Calculated properties

Within HSE06, Pt in an interstitial position (Pt_i) in zircon-type hafnium(IV) silicate (in the lowest form on its migration path) (remark: not checked against measurements) is found to have a lowest eigenvalue of the elastic dipole tensor in charge state 0 (positive for lattice expansion) of 11.7 eV, a P2 (q = 0), elastic dipole tensor eigenvalue with P1 ≤ P2 ≤ P3 (positive for expansion) of 17.0 eV and a largest eigenvalue of the defect force-dipole tensor at charge 0 (positive when the defect expands the lattice) of 22.0 eV.

Within ωB97X-D3(BJ), Ga(CH3)3 + HBr → Ga(CH3)2Br + CH4 (gas-phase protonolysis) is found to have a Ga-Br distance (new bond, first product) of 2.31 Å, a MBO(Ga–Br) for the new bond in the first product of 1.02, a Hirshfeld atomic charge of gallium in product 1 of 0.50 e, a distance between the newly bonded H and C atoms in the second product of 1.10 Å and a MBO of the newly formed H–C bond in product 2 of 1.00.

Within rev-vdW-DF2//r2SCAN+rVV10, the reaction Sr* + 2 F* + PMe3(g) → Sr vacancy + SrF2(PMe3)(g) at a top Sr atom (originally bonded to 7 F) on (111)-oriented SrF2 surface (1.29 nm² cell) (remark: not checked against measurements) is found to have an overall ΔE per removed atom of 5.51 eV.

A Ga atom (bonded to 4 O; 3.96 Å from the defect) at an O vacancy holding one H (charge +1; as H on metal; the missing O was bonded to 2 Ga and 1 Zn; nearest metals Ga at 2.1 Å, Zn at 2.4 Å, Ga at 2.5 Å, Ga at 2.6 Å and Zn at 3.2 Å) in amorphous gallium zinc oxide with an atomic Ga:Zn ratio of 2:1 was studied in HSE06 on r2SCAN geometries (remark: such values missed their lab check; a learned potential made the glass), where its ⁷¹Ga quadrupolar coupling constant C_Q equals 9.6 MHz.

gaseous GaMeBr (name: bromo(methyl)gallium) was studied in binary-encounter-Bethe (BEB) theory on G0W0 levels//ωB97X-D3(BJ) (remark: not checked against measurements), where its total electron impact ionisation cross-section at 10 eV equals 0.248 Å², its total electron impact ionisation cross-section at 12 eV equals 1.04 Å², its total electron impact ionisation cross-section at 15 eV equals 2.64 Å², its total electron impact ionisation cross-section at 20 eV equals 5.35 Å², its total electron impact ionisation cross-section at 30 eV equals 8.56 Å² and its total electron impact ionisation cross-section at 50 eV equals 10.8 Å².

A Co atom occupying an Al lattice site (Co_Al) in rhombohedral perovskite lanthanum aluminium oxide (charge 0) was studied in r2SCAN, where its O Bader charge (mean of 6 atoms, 1.9 Å from defect centre) equals -1.37 e, its La Bader charge (mean of 8 atoms, 3.3 Å from defect centre) equals 2.15 e and its Al Bader charge (mean of 2 atoms, 3.8 Å from defect centre) equals 2.52 e.

The reaction CH3* + H* → CH4(g) (recombinative desorption) at the two atoms of one dimer (C-CH3 and C-H) on otherwise H-passivated diamond(001)-2×1 (1.01 nm² cell) was studied in r2SCAN+rVV10 (remark: the saddle covers only part of the step), where its Bader partial charge of the reacting hydrogen atom at the transition state equals 0.13 e.

Within HISS, interstitial hydrogen near the Al2O3/Ge(001) heterointerface (0.2 Å into the Ge from interface 1, the upper (001) face of Ge against Al2O3, bonded to 1 O at charge +1, bonded to 1 Ge at charge -1) (remark: one site in one model; its depth differs with its charge; the same calculation in HSE06 missed its lab check) is found to have a trap energy ET − EV for the +1/-1 transition, referenced to the Ge valence band of 0.93 eV.

Within r2SCAN+rVV10, the band of the Hf-O stretch of OH bonded to Hf (mixed with the bend of OH bonded to Hf and Si; the 2nd highest in wavenumber of 3 such; one mode per cell) at the reacting site after the step O-Hf(C5H5)(OH)2* + H2O → O-Hf(OH)3* + CpH (earlier: HfCp(NMe2)3 binds at O-H and loses NMe2 as HNMe2, then H2O replaces the grafted group's NMe2 with OH, releasing HNMe2 (twice)) on α-cristobalite SiO2(101) with 4.9 single silanols per nm² (1.6 nm² cell) (remark: such values missed their lab check in r2SCAN+rVV10; the product may have lower forms; less sure, as it couples to atoms that were held) is found to have a harmonic normal-mode frequency of 619 1/cm and a harmonic frequency ω of the deuterated analog (D for H) of 605 1/cm.

Within DD-r2SCAN + one-dimensional multiphonon theory with HSE06 coupling, the O-O pair (O_i–O_i) in β-trisilicon tetranitride (net spin 0 μB at charge 0 and 1 μB at charge -1, in a metastable form at charge -1) (remark: a lower electronic state was found; depends on where the coupling is taken; such values missed their lab check badly, and real capture can be far faster) is found to have a hole-capture cross section of the -1 charge state at room temperature, direct multiphonon process of 5.9e-16 cm².

An In atom (with a share of the trapped electrons; neighbours O at 2.09, 2.14 and 2.15 Å; nearest metal Ga at 2.60 Å; 1.66 Å from the defect) at an O vacancy with one H 2.1 Å away (charge -1; as H on metal; the missing O was bonded to 3 Ga; the metals nearest to the vacant site are Ga at 1.7 Å, In at 1.7 Å, Ga at 2.7 Å, Ga at 3.3 Å and Ga at 3.4 Å) in amorphous In-Ga oxide (In:Ga = 1:1) was studied in HSE06 ΔSCF on r2SCAN geometries (remark: not checked against measurements; a learned potential made the glass; metals trap two of the electrons, and in HSE06 such forms are almost never as stable as charge +1; includes a lasting rearrangement of the glass; without the cell's charged background, about 0.2 eV higher per unit of positive charge), where its ΔBE(In 3d) relative to the In mean in the defect-free film equals 0.21 eV.

The vacancy-Ga pair (V_O–Ga_Al) in α-aluminum(III) oxide (charge +1, spin 1/2, about C1 symmetry, nucleus: O with 3 Al at 1.83 to 1.98 Å and 1 Ga at 2.05 Å, 2.05 Å from the atom with the most spin) was studied in HSE06 (remark: this charge is never the stable one), where its smallest-magnitude principal value of the ¹⁷O hyperfine tensor equals -27.9 MHz, its intermediate-magnitude principal value of the ¹⁷O hyperfine tensor equals -28.0 MHz, its largest-magnitude principal value of the ¹⁷O hyperfine tensor equals -52.1 MHz and its core spin-polarisation contribution to A_iso(¹⁷O) equals 6.02 MHz.

Within HSE06 on r2SCAN geometries, a Ga atom (bonded to 5 O; 4.00 Å from the defect) at an O vacancy (charge 0; the missing O was bonded to 1 In and 2 Ga; nearest metals Ga at 1.8 Å, In at 1.8 Å, Ga at 2.6 Å, Ga at 3.3 Å and Ga at 3.3 Å) in a-InGaZnO (In:Ga:Zn = 1:4:1) (remark: such values missed their lab check; a learned potential made the glass) is found to have a ⁷¹Ga quadrupolar coupling constant C_Q of 12.9 MHz.

the aqueous cleavage of the Si-Si bond of SiF3-Si(OH)3 (a cluster model of silicon) by HF2⁻ (3 further explicit waters, etchant at 1 mol/L, associative path) was studied in ωB97M-V/SMD//B3LYP-D4 (remark: this method missed its lab check; in ωB97M-V/SMD it lies below a neighboring minimum, so is no barrier from that side), where its Gibbs free energy of the first transition state (Si-F bond formation) relative to the separated reactants at 25 °C equals -0.9 kJ mol⁻¹.

gaseous AlMe2(SMe) (name: (methanethiolato)dimethylaluminium) was studied in binary-encounter-Bethe (BEB) theory on G0W0 levels//ωB97X-D3(BJ) (remark: this method missed its lab check), where its peak electron-impact total ionization cross section (TICS) equals 17.2 Å².

A Bi-on-Al substitution in Al3InP4 (No. 215) (atomically ordered alloy) was studied in DD-RSH-CAM (remark: spin-orbit coupling matters here, and is left out), where its (2+/+) charge transition level above the VBM equals 0.74 eV, its (2+/+) charge transition level below the CBM equals 1.81 eV, its (+/0) charge transition level above the VBM equals 1.28 eV and its (+/0) charge transition level below the CBM equals 1.27 eV.

the surface reaction Rh(CH2CHCH2)3(ads) → Rh(CH2CHCH2)2(ads) + CH2CHCH2(ads) on NH-covered Rh(111) (3.8 NH per nm²) (1.57 nm² cell) was studied in harmonic transition-state theory on r2SCAN+rVV10//rev-vdW-DF2 (remark: the same calculation in rev-vdW-DF2 missed its lab check on clean surfaces' barriers; only an estimate, as no saddle converged; the slab's lower magnetic state isn't used; may be too fast, as any rise to the separated fragments isn't counted), where its 200 °C forward rate constant, log10(k/s⁻¹) equals 5.6, its 300 °C forward rate constant, log10(k/s⁻¹) equals 7.0 and its 400 °C forward rate constant, log10(k/s⁻¹) equals 7.9.

Within RPBE on r2SCAN+rVV10 geometries, single Pb atom on S-deficient freestanding monolayer 1T-SnS2, with a closest pair of S atoms removed from the top and bottom surfaces (remark: not checked against measurements; a trap on the path costs more to leave) is found to have a penetration barrier through the sheet from the landing site of 1.05 eV.

An O atom (bonded to 2 In and 2 Zn; 3.75 Å from the defect) at interstitial H (charge +1; as a hydroxyl; nearest metals Zn at 2.4 Å, Zn at 2.5 Å, Zn at 2.5 Å, Zn at 2.6 Å and In at 2.7 Å) in amorphous In-Zn oxide (In:Zn = 1:5) was studied in HSE06 on r2SCAN geometries (remark: such values missed their lab check; a learned potential made the glass), where its oxygen-17 quadrupolar coupling C_Q equals -2.68 MHz.

Within r2SCAN+rVV10, the reaction SiHCl3(g) → SiHCl2* + Cl* (dissociative adsorption; SiHCl2 goes to the Ge atom and Cl to the Sn atom) at neighbouring atoms of two dimers in one row (bare Ge and bare Sn) on otherwise H-passivated Ge(001)-2×1 surface (2.56 nm² cell) is found to have a R(Si-Ge) in the transition-state geometry, new bond of 2.74 Å, a R(Cl-Sn) in the transition-state geometry, new bond of 2.94 Å, a d(Si–Cl) at the TS (bond cleaved) of 2.15 Å and a lower bound on the imaginary vibrational wavenumber of the transition state of 40 1/cm.

Within TASK on r2SCAN+rVV10 geometries, a shorted capacitor of monoclinic (P21/c) ZrO2 (001) between O-ended IrO2(100) electrodes (8 cation planes thick, clamped to the polar phase's lattice, twofold axis a along the polar phase's long axis, rutile IrO2 strained to fit the film, single domain) (remark: not checked against measurements; an electrode reconstructed) is found to have a magnitude of E⊥ in the film of 0.0 MV/cm.

Within optB88-vdW//rev-vdW-DF2, CHCCHCHC* → CCHCHCC* + H* on η2-CuAl(001) (Al/Cu-terminated, axis convention b < c < a) (remark: not checked against measurements) is found to have a reaction energy with each species adsorbed separately of 0.33 eV.

a shorted capacitor of polar (Pca21) Hf0.5Zr0.5O2 (001) between Si-ended CoSi2(001) electrodes (8 cation planes thick, ordered alloy, fluorite-type CoSi2 strained to fit the film, abrupt single-domain model, polarization counted from cubic fluorite, with 1/2 O removed and 1/2 N added for each outermost cation at its top interface, polarized toward the top interface) was studied in LDA on r2SCAN+rVV10 geometries (remark: not checked against measurements; the electrode is strained by up to 5.1%; includes any change in the interface's reconstruction), where its energy change from the stoichiometric interface (relative to O2 and N2 at 0 K, uncorrected) equals 3.33 eV per O replaced.

Within HSE06, V_O near the SiO2/Si(110) interface (2.6 Å into the amorphous SiO2 from interface 2, at a site bonded to 2 Si) (remark: one site in one model; a metastable level; the carrier is trapped on other atoms nearby; its rebonding leaves an atom further out short of a bond; this method missed its lab check) is found to have a vertical trap level ET − EV(Si) for charge +1 → +2 of 0.00 eV, a reorganisation energy released in charge state +2 after vertical charge transition from +1 of 0.20 eV and a mass-weighted atomic displacement on charge capture or emission, ΔQ (+2/+1) of 2.3 amu^½ Å.

The Zr-Ta pair (Zr_Hf–Ta_Hf) in hafnium(IV) oxide (Pca21) (charge 0, spin 1/2, about C1 symmetry, nucleus: Hf with 7 O at 2.04 to 2.24 Å, 3.5 Å from the atom with the most spin) was studied in DD-PBE0 on HSE06 geometries (remark: hardly checked against measurements for such a metal; the electron may be partly the host's own; the isotropic part lacks core polarization), where its A_iso(¹⁷⁷Hf) equals 8.05 MHz and its dipolar ¹⁷⁷Hf hyperfine coupling constant T (A∥ = a_iso + 2T) equals 0.27 MHz.

An H atom (of a hydroxyl; nearest O at 0.987 and 1.76 Å; its O has Zn at 2.00 Å (which has 4 O), Zn at 2.06 Å (4 O), Zn at 2.11 Å (4 O)) at interstitial H (charge +1; as a hydroxyl; nearest metals Zn at 2.4 Å, Zn at 2.4 Å, Zn at 2.7 Å, In at 2.8 Å and Ga at 2.9 Å) in a-InGaZnO4 (low density, 5.24 g/cc) was studied in HSE06 on r2SCAN geometries (remark: such values missed their lab check, which had only other elements; a learned potential made the glass; includes a lasting rearrangement of the glass), where its ²H quadrupolar coupling constant (C_Q) equals 0.227 MHz and its η (EFG) equals 0.08.

Within r2SCAN, an O atom (bonded to 2 Ga and 1 Zn; to 1 Ga and 2 Zn without the defect; 1.81 Å from the defect) at an O vacancy with one H 2.8 Å away (charge -1; as H on metal; the missing O was bonded to 2 Ga and 1 Zn; the metals nearest to the vacant site are Ga at 1.5 Å, Zn at 1.9 Å, Ga at 2.1 Å, Zn at 3.3 Å and Ga at 3.4 Å) in amorphous Ga-Zn oxide (Ga:Zn = 1:1) (remark: not checked against measurements; a learned potential made the glass; metals trap two of the electrons; without the cell's charged background, about 0.2 eV higher per unit of positive charge; with the core hole its sign may differ) is found to have an initial-state O 1s binding energy relative to the average for oxygen in the defect-free film of -0.29 eV and an O 1s BE shift (initial state only, same atom, defective minus pristine) of 0.49 eV.

Within binary-encounter-Bethe (BEB) theory on G0W0 levels//ωB97X-D3(BJ), gaseous Mo(cod)(CO)2 (name: dicarbonyl(1,5-cyclooctadiene)molybdenum) (remark: not checked against measurements) is found to have a peak electron-impact total ionization cross section (TICS) of 35.4 Å² and a position of the maximum in the electron ionisation cross-section of 73 eV.

Within PBEsol on r2SCAN+rVV10 geometries, a shorted capacitor of monoclinic (P21/c) HfO2 (001) between Ta-ended TaN(111) electrodes (8 cation planes thick, clamped to the polar phase's lattice, twofold axis a along the polar phase's long axis, rock-salt TaN strained to fit the film, abrupt single-domain model) (remark: not checked against measurements) is found to have a magnitude of E⊥ in the film of 0.0 MV/cm.

An N atom (bonded to 3 C, and to Ge of the surface) of intact adsorbed NMe3 on bare Ge(100), with buckled dimers (p(2×2)) (coverage 0.78 per nm²) was studied in r2SCAN on r2SCAN+rVV10 geometries, where its net Bader charge of the nitrogen atom in the ground state equals -1.17 e, its Bader charge on N in the core-hole state, including the charge of the hole equals -1.17 e and its Bader electrons gained by the adsorbate upon core-hole creation (overestimates the charge transfer) equals 0.29.

Within r2SCAN, an O atom (bonded to 2 In and 1 Ga; 3.39 Å from the defect) at an O vacancy with one H 5.5 Å away (charge +1; as H on metal; the missing O was bonded to 1 In and 2 Ga; the metals nearest to the vacant site are Ga at 1.8 Å, Ga at 2.1 Å, In at 2.3 Å, Ga at 2.8 Å and Ga at 3.3 Å) in amorphous In-Ga-Zn oxide (In:Ga:Zn = 2:3:1) (remark: not checked against measurements; a learned potential made the glass; without the cell's charged background, about 0.2 eV higher per unit of positive charge; with the core hole its sign may differ) is found to have an initial-state O 1s binding energy relative to the average for oxygen in the defect-free film of 0.21 eV and an O 1s BE shift (initial state only, same atom, defective minus pristine) of -0.21 eV.

Within TASK on r2SCAN geometries, MgZnO2, Pmc2₁ phase, with 6.25% of Zn replaced by Sb (1.3 × 10^21 cm^-3) (ordered alloy, periodic array of neutral dopants, at the undoped r2SCAN lattice, site symmetry m, no spin-orbit coupling) (remark: not checked against measurements; another form is close in energy, and other methods may prefer it; dopant states pin the Fermi level, so the carrier count is an estimate) is found to have a calculated centre of gravity of the impurity band in the band gap above the top of the valence band of 0.98 eV, a calculated lower edge of the in-gap impurity band relative to the VBM of 0.92 eV, a calculated top of the impurity band in the band gap, measured from the valence band maximum of 1.03 eV, a fractional occupancy f of the in-gap impurity band of 100 %, an in-gap IB weight on Sb of 19 % and a fraction of the in-gap impurity band localized on the nearest neighbors of Sb of 53 %.